First-principles data

Task: estimate the r2SCAN+rVV10 result for a Cl atom (bonded to 3 Co of the surface; one of 2 alike) of reacted SOCl2 (split into S (on Co), O (on Co) and 2 × Cl (on Co)) on adsorbate-free Co (0001) facet (1.19 nm⁻² coverage) (remark: other products may be lower).
Answer: shortest bond length Cl-Co (to the surface) 2.31 Å, longest bond length Cl-Co (to the surface) 2.36 Å and height above the adsorbate-free surface's top heavy atom 1.9 Å